{"compound": "tetragonal ZrMoN", "space_group": "P4/nmm", "method": "the RPA on formation and cohesion (on r²SCAN's orbitals)", "E_coh (RPA) [eV/atom]": 6.88}